First-principles data

Within r2SCAN on HSE06 geometries, substitutional Cu on the Si site (Cu_Si) in sinoite (Si2N2O) (charge -1, spin 1, about C1 symmetry) is found to have a net spin on all the Cu atoms of 0.93 electrons, a net spin on all the N atoms of 0.85 electrons, a net spin on all the O atoms of 0.17 electrons and a net spin on all the Si atoms of 0.05 electrons.
Within r²SCAN, hexagonal AlN (P63mc, No. 186) (wurtzite structure, in tension along [10-11], other stresses relaxed) is found to have a transverse strain (along [-12-10], at 1% tensile strain) of -0.2 %, a transverse strain (along [-12-10], at 2.5% tensile strain) of -0.5 %, a transverse strain (along [-12-10], at 5% tensile strain) of -0.9 %, a transverse strain (along [-12-10], at 7.5% tensile strain) of -1.2 %, a transverse strain (along [-12-10], at 10% tensile strain) of -1.5 % and a transverse strain (along [-12-10], at 12.5% tensile strain) of -1.6 %.
Al(CH3)3I* → Al(CH3)2I* + CH3* on Al-terminated Al3Ta(110) was studied in harmonic transition-state theory on optB88-vdW//rev-vdW-DF2 (remark: the same calculation in rev-vdW-DF2 missed its lab check on barriers; only an estimate, as no saddle converged), where its log10 of the forward rate constant in s⁻¹ (200 °C) equals 7.8, its log10 of the forward rate constant in s⁻¹ (300 °C) equals 8.7, its log10 of the forward rate constant in s⁻¹ (400 °C) equals 9.3 and its log10 of the backward rate constant in s⁻¹ (300 °C, per site at unit coverages) equals 4.9.
Within r2SCAN with HSE06 band edges, substitutional Na (Na_Ge) in diamond-cubic Ge (remark: an unsure finite-size correction; such peaks were too low in GaN; this method missed its lab check on levels) is found to have an emission peak if radiative (hole capture at charge -3) of 0.34 eV.
Within r2SCAN ΔSCF on r2SCAN+rVV10 geometries, a C atom (in C5H8O2; bonded to H and 2 C) of reacted acetylacetone (enol) (turned into C6H11O2 (with CH3 from the slab, on Si)) on CH3-terminated α-cristobalite SiO2(101) (4.9 Si-CH3/nm²) (coverage 0.61 per nm²) (remark: not checked against measurements; other products may be lower) is found to have a core-level C 1s binding-energy shift (relative to C bonded to H and 2 C in gaseous Hacac) of -1.42 eV, an initial-state part of the C 1s shift (relative to C bonded to H and 2 C in gaseous Hacac) of -0.52 eV and a final-state (screening) part of the C 1s shift (relative to C bonded to H and 2 C in gaseous Hacac) of -0.90 eV.
Within r2SCAN on HSE06 geometries, interstitial Fe in β-Si3N4 (P63/m) (charge +2, spin 2, about Ci symmetry, nucleus: Si with 4 N at 1.72 to 1.78 Å, 3.47 Å from the atom with the most spin, mean of 2 alike, the 2nd highest in isotropic coupling's size of 3 such) is found to have a net spin on the atom (in its Voronoi cell) of 0.002 electrons.
the gas-phase reaction Hf(CH3O)(MeCp)2(CH3) + cyclo[NHSiH2NHSiH2] → Hf(cyclo[NSiH2NHSiH2])(CH3O)(MeCp)(CH3) + MeCpH (second reactant: a molecular model of a silazane ring of two Si; surface modeled: silicon nitride; MeCpH: 1-methylcyclopentadiene) was studied in PBE0-D3(BJ)//ωB97X-D3(BJ) (remark: not checked against measurements; a structure keeps a stray imaginary mode), where its activation enthalpy at 298 K (from separated reactants, singlet path) equals 94.1 kJ/mol.
cleavage of the GeCl2(O2CH)–Cl bond in gas-phase GeCl3(O2CH) was studied in B2GP-PLYP-D3(BJ)//ωB97X-D3(BJ) (remark: not checked against measurements), where its bond dissociation energy at 0 K equals 3.77 eV.
Within scalar-relativistic PBE0, an isolated neutral Ar–Ga atom pair (lowest electronic state found, relative to the separate atoms) (remark: not checked against measurements) is found to have an interaction energy (0.2 Å apart) of 10434.7 eV, an interaction energy (0.25 Å apart) of 6419.0 eV, an interaction energy (0.3 Å apart) of 4136.2 eV, an interaction energy (0.35 Å apart) of 2801.8 eV, an interaction energy (0.4 Å apart) of 1987.9 eV and an interaction energy (0.45 Å apart) of 1462.0 eV.
SiH2Cl2 on H-terminated Si0.5Ge0.5(100)-(2×1), with one H per dimer atom (coverage 0.82 per nm², intact) was studied in r2SCAN+rVV10 (remark: one random arrangement of the alloy), where its deformation energy of the surface equals 0.00 eV, its deformation energy of the adsorbate equals 0.00 eV, its interaction energy of the deformed adsorbate and surface equals -0.30 eV, its nonlocal dispersion term of the adsorption energy equals -0.21 eV, its zero-point energy change on adsorption equals 0.01 eV and its highest harmonic wavenumber of the adsorbate equals 2275 cm-1.
A Cl atom (bonded to W, and to Ru of the surface; one of 2 alike) of intact adsorbed WCl5 on bare Ru(0001) slab (coverage 0.99 per nm²) was studied in PBEsol ΔSCF on r2SCAN+rVV10 geometries (remark: its lab check passed, but had no case like this; at best metastable, as a reacted form is lower), where its core-level Cl 2p3/2 binding energy (from the Fermi level, calibrated to one measured line) equals 198.95 eV.
Within ωB97M-V//ωB97X-D3(BJ), the gas-phase dissociation n-C3F7OCH3⁺ (in loosely held pieces) → CH3OCFCF2CF3 + F⁺ (parent molecule: heptafluoropropyl methyl ether) (remark: not checked against measurements) is found to have a dissociation energy at 0 K of 11.64 eV.
Within HSE06 (relaxed in HSE06), Cl_O in low-density a-InGaZnO4 (4.75 g/cm³) (at an O site originally bonded to Ga at 1.83 Å, Zn at 2.00 Å, In at 2.06 Å, Fermi level at the conduction band minimum, against ½Cl2 and ½O2) (remark: a learned potential made the glass; not checked against measurements; one site in one model) is found to have a formation energy (charge +1) of 1.80 eV.
Within r²SCAN, cubic NiAl (Pm-3m, No. 221) (under a constant hydrostatic pressure of 4 GPa, in tension along [100], other stresses relaxed, stress and strain counted from the hydrostatic state) is found to have a distance between the Ni-Ni neighbours that the load stretches most (at 27.5% tensile strain) of 3.621 Å, a distance between the Ni-Ni neighbours that the load stretches most (at 30% tensile strain) of 3.692 Å, a distance between the Ni-Ni neighbours that the load stretches most (at 32.5% tensile strain) of 3.763 Å, a distance between the Ni-Ni neighbours that the load stretches most (at 35% tensile strain) of 3.834 Å and a distance between the Ni-Ni neighbours that the load stretches most (at 37.5% tensile strain) of 3.905 Å.
Within r2SCAN+rVV10 with PBEsol's Born charges and ε∞, the perovskite polymorph of SrHfO3 (stress-free, space group Pnma, pseudocubic axes a ≤ b ≤ c, single domain at 0 K and fixed strain) is found to have a lowest principal static permittivity of 25.2, a middle principal static permittivity of 28.1 and a highest principal static permittivity of 29.1.
solute P at the Mo(110)/bcc-Ta(110) CSL heterointerface (most stable site, one solute atom per 0.63 nm², matched at 9:8 surface cells, rotated by 19.5°, Ta strained by 1.1% and 1.1%) was studied in r²SCAN (remark: an idealized interface, with no sites tried inside the Ta; an atom of the conductor has entered the other material), where its shortest P-Mo distance from the solute equals 2.49 Å, its shortest P-Ta distance from the solute equals 2.53 Å, its Bader charge of the P solute equals -1.42 e and its Voronoi volume of the P solute equals 14.6 Å³.